DFT results

## HgH2F4 (space group No. 70)
r²SCAN results
electron mass (along b): 0.44 m_e
electron mass (along a): 0.49 m_e
electron mass (along c): 0.54 m_e

## CsIrS2O8 (space group No. 12)
r²SCAN results
electron mass (along b): 0.63 m_e
electron mass (at 13° from [10−1]): 14 m_e